First-principles data

r2SCAN+rVV10 gives Ag7Pb (Fm-3m) an E_form of 0.06 eV atom⁻¹.
r2SCAN+D3(BJ) predicts that ScHOSe (Cmc21) has an E_form of -2.01 eV atom⁻¹.
vdW-DF3-opt1 gives ordered Mg0.5Hg0.5S (Pmc21) an E_form of -0.88 eV atom⁻¹.
TPSS gives ordered InP0.5As0.5 (P-3m1) (remark: doubtful: it includes the strain energy of another functional's geometry) an E_form of 0.02 eV atom⁻¹.
r2SCAN meta-GGA gives CoPt2Cu3 (Pmmm) an E_form of -0.12 eV atom⁻¹.
DFT (PBEsol) predicts that ScFeC2 (Amm2) has an E_form of -0.35 eV atom⁻¹.
DFT (PBEsol) gives KTiCl3 (P63/mmc) an E_form of -1.72 eV atom⁻¹.
SCAN predicts that HfZrNi2Au2Al2 (P3m1) has an E_form of -0.80 eV atom⁻¹.
PET-OMat-S (machine-learned potential) gives Mo7Al (Fm-3m) an E_form of 0.23 eV atom⁻¹.
rev-vdW-DF2 predicts that Sn4S2Se5Te (P3m1) has an E_form of -0.33 eV atom⁻¹.
RPA@PBEsol gives VMoB2 (Amm2) (remark: doubtful: it includes the strain energy of another functional's geometry) an E_form of -0.70 eV atom⁻¹.
AM05 gives Ru2Si (Fm-3m) (remark: doubtful: it includes the strain energy of another functional's geometry) an E_form of -0.09 eV atom⁻¹.
r2SCAN meta-GGA gives GaB5N3P3 (Cm) an E_form of -0.24 eV atom⁻¹.
MACE-MPA-0 (machine-learned potential) gives V3Co2Pt (P4/mmm) an E_form of -0.27 eV atom⁻¹.
DFT (PBEsol) predicts that LuRhH6 (R-3m) has an E_form of -0.41 eV atom⁻¹.
r2SCAN+D3(BJ)-ATM predicts that Mg2La2Sb2N (I4/mmm) has an E_form of -1.19 eV atom⁻¹.
MACE-MPA-0 (machine-learned potential) predicts that Ta2Nb3Ag (Cmmm) has an E_form of 0.14 eV atom⁻¹.
HSE06 hybrid DFT predicts that RuAl5 (P4/mmm) (remark: doubtful: it includes the strain energy of another functional's geometry) has an E_form of -0.30 eV atom⁻¹.
SevenNet-0 (machine-learned potential) predicts that Y2ScRu9 (R-3m) has an E_form of -0.15 eV atom⁻¹.
rSCAN predicts that SrMg2Au2In2 (R-3m) (remark: doubtful: it includes the strain energy of another functional's geometry) has an E_form of -0.49 eV atom⁻¹.
r2SCAN meta-GGA predicts that LiBGeS4 (I-4) (I-4 order with 78% unlike pairs) has an E_form of -0.69 eV atom⁻¹.
HSE06 hybrid DFT predicts that TiMnTe4 (C2/m) (remark: doubtful: it includes the strain energy of another functional's geometry) has an E_form of -0.56 eV atom⁻¹.
r2SCAN meta-GGA gives BaAg2AlSe4 (I222) an E_form of -1.02 eV atom⁻¹.
r2SCAN meta-GGA predicts that ordered Hg0.4Mg0.6Te (R3m) has an E_form of -0.70 eV atom⁻¹.
HSE06 hybrid DFT gives Zr3TiSe2Te6 (P2/m) (remark: doubtful: it includes the strain energy of another functional's geometry) an E_form of -1.12 eV atom⁻¹.
DFT-LDA predicts that U2RuC2 (I4/mmm) has an E_form of -0.15 eV atom⁻¹.
DFT (PBEsol) gives hafnium germanate (Cmmm) an E_form of -2.56 eV atom⁻¹.
rVV10 gives C3H7NO2Te (P212121) an E_form of -0.39 eV atom⁻¹.
PET-MAD-S 1.6 (machine-learned potential) gives ordered SnS0.6Te0.4 (Immm) an E_form of -0.33 eV atom⁻¹.
PET-OMAD-S (machine-learned potential) predicts that PtPdCdIn (Pmmm) has an E_form of -0.43 eV atom⁻¹.
r2SCAN+rVV10 gives C10H4O2S4 (P-1) an E_form of -0.12 eV atom⁻¹.
r2SCAN meta-GGA gives Ge2H2Cl4 (P21/c) (remark: doubtful: it includes the strain energy of another functional's geometry) an E_form of -0.65 eV atom⁻¹.